monoclinic hafnium oxide, complex of an O monovacancy and Hf-site In, O site with 3 Hf ligands, mean bond length 2.08 Å, net spin moment 1 μB when the charge is 0 and 0 μB when it is -1 by HISS (remark: one charge is never the lowest (negative U); one vibration describes it poorly; the host also self-traps holes; such values missed their lab check) -> emission width at 0 K (hole capture at charge -1) 0.47 eV